Simulation summary

[PBEsol on HSE06 geometries] ferroelectric orthorhombic HfO₂, hydrogen-tantalum pair (Hᵢ–Ta_Hf), charge -3, spin 1/2, about C1 symmetry, nucleus: Ta with 1 H at 1.79 Å and 6 O at 2.11 to 2.35 Å, part of the defect and with the most spin (remark: the electron may be partly the host's own): net spin on the atom (in its Voronoi cell) = 0.539 electrons